According to transition-state theory on optB88-vdW//r2SCAN+rVV10 (no better than guessing on published processes), the initial uptake of (1-ethyl-1,4-cyclohexadiene)(ethylbenzene)ruthenium after the inhibitor acetic acid (100 Pa; a full layer wherever it stays) on bare TiN(100) versus amorphous SiO2 with 4.1 OH per nm² (precursor at 10 Pa) (remark: r2SCAN+rVV10 missed its lab check on sticking probabilities; first steps on ideal surfaces, not a film's selectivity; one patch of a glass that a learned potential made; the reference surface relaxed to a lower form; the slab has a lower form; this approach missed its lab check on selectivity; uptake on SiO2 is rough; uptake on TiN(100) may be too low) has a decades of uptake selectivity, TiN(100) over SiO2, at 150 °C of -31.0.